Calculated properties

Crystal  System  Theory  Remark  E_des of the etch product [eV]
LaCl3(10-10)  reaction La(PF3)2* + 3 Cl* → La vacancy + LaCl3(PF3)2(g) at a top La atom (originally bonded to 8 Cl), 1.96 nm² cell  rev-vdW-DF2//r2SCAN+rVV10  not checked against measurements; a state may be metastable  3.55